* thermal ALD of Rh on Rh(111) from Rh(MeCp)(chd), then CH3CH2I, then H2, doses: 10 Pa for 2 s then 100 Pa for 10 s then 100 Pa for 10 s, with 5 s purges, chd: 1,3-cyclohexadiene: a mean-field microkinetic model on rev-vdW-DF2 (worse than guessing on published processes) (remark: this model missed its lab check; the model has no sink for the precursor's carbon, so any that stays limits growth; no growth of Rh, with solid C favoured; that may be false, as this functional puts deposition too far uphill) net Rh loading per cycle at T = 100 °C 0.00 atoms/nm², net Rh loading per cycle at T = 200 °C 0.00 atoms/nm², net Rh loading per cycle at T = 300 °C 0.15 atoms/nm²